Calculated properties

Q: What does r2SCAN+rVV10 give for dangling bond on a silicon atom with two Si and one O nearest neighbors, in the vicinity of the SiO<sub>2</sub>/Si(001) interface (1.2 Å into the Si from interface 1, total charge 0, reaction: Si• + NH3 → Si-NH2 + H) (remark: one path at one site in one model; the bonds that change differ from those named; the released atom ends up bonded, not free; only one step of a longer route, starting from an intermediate; not checked against measurements)?
A: The apparent activation energy relative to the separated neutral dangling bond and gas-phase NH<sub>3</sub> is -0.17 eV.